* LiK2AlCl6 (Fm-3m): DFT-PBEsol Hill shear modulus 15.69 GPa, E_Hill 39.57 GPa, C11 45.26 GPa, C12 18.84 GPa, C44 17.59 GPa